Computed values

the gas-phase protolysis B(CH3)2(OH) + H2O → B(CH3)(OH)2 + CH4 by CCSD(T)//ωB97X-D3(BJ) -> ΔH_rxn at 298 K -129.7 kJ mol⁻¹
AuAl2 (Fm-3m), vacancy-assisted titanium migration, Al-substitutional, in a pair with V_Al, rich limits at Δμi = 0 or zero vacancy formation energy, whichever is reached first, without other compounds by optB86b-vdW on r2SCAN geometries (remark: the same calculation in r2SCAN missed its lab check; diffusion in real samples may be far faster) -> Q with thermal equilibrium vacancies (Au-rich limit) 2.04 eV, Q with thermal equilibrium vacancies (Al-rich limit) 2.70 eV
α-quartz SiO2 (P3221), Mg on Si's site next to a vacancy of O, net spin 0 μB at charge 0 and 1 μB at charge -1, in a metastable form at charge 0 by DD-r2SCAN (remark: it has rearranged away from the named sites) -> ΔQ (0/-1) 5.77 amu^½ Å, largest atom displacement on changing charge state, 0/-1 0.81 Å
4H-SiC (P63mc), complex of a substitutional fluorine impurity at the carbon site and a carbon monovacancy (FC–VC), hk configuration on the C sublattice, M = 1 μB (q = +2) and 0 μB (q = +1), metastable geometry in the +2 charge state by DD-r2SCAN (remark: it has rearranged away from the named sites) -> (2+/+) CTL above the VBM 0.90 eV, (2+/+) CTL below the CBM 2.60 eV
hydroxylated α-Al2O3(0001) slab bearing 15.3 bridging OH per square nanometer of surface, band of the O-H stretch of hydrogen-bonded OH bonded to Hf (one mode per cell) at the reacting site after the step O-H* + O-Hf(OH)3* → (O)2Hf(OH)2* + H2O (earlier: HfCl4 binds at O-H and loses Cl as HCl, then H2O replaces the grafted group's Cl with OH, releasing HCl (three times)), 1.4 nm² per periodic cell by DFT-PBEsol (remark: the product may have lower forms) -> mean bond length ⟨r⟩ of the stretching bonds 0.982 Å
amorphous form of In2O3, O atom (bonded to 3 In; 2.99 Å from the defect) at interstitial H (charge -1; as H on metal; nearest metals In at 1.7 Å, In at 3.1 Å, In at 3.1 Å, In at 3.2 Å and In at 3.5 Å) by DFT-r2SCAN (remark: not checked against measurements; a learned potential made the glass; usually not the lowest form at this charge; includes a lasting rearrangement of the glass; without the cell's charged background, about 0.2 eV higher per unit of positive charge; with the core hole its sign may differ) -> initial-state ΔBE(O 1s) vs. the O mean in the defect-free film -0.25 eV, O 1s binding energy shift in the initial-state approximation, relative to the same atom without the defect 0.00 eV
amorphous In-Ga-Zn oxide (In:Ga:Zn = 3:2:1), O atom (bonded to 1 In and 2 Ga; 2.75 Å from the defect) at an O vacancy holding one H (charge +1; as H on metal; the missing O was bonded to 2 In and 2 Ga; nearest metals Ga at 1.8 Å, Ga at 2.1 Å, In at 2.5 Å, In at 2.6 Å and In at 3.6 Å) by DFT-r2SCAN (remark: not checked against measurements; a learned potential made the glass; without the cell's charged background, about 0.2 eV higher per unit of positive charge; with the core hole its sign may differ) -> initial-state ΔBE(O 1s) vs. the O mean in the defect-free film 0.27 eV, O 1s binding energy shift in the initial-state approximation, relative to the same atom without the defect 0.12 eV
initially bare m-WO3(001) after adsorption of 5.5 HF/nm², reaction HF(g) → HF(surface, split or whole), 1.08 nm² slab cell by HSE06//r2SCAN+rVV10 (remark: not checked against measurements) -> average reaction energy from zero to this coverage -0.67 eV, mean ΔE_rxn from 3.7 nm⁻² up to this coverage -0.78 eV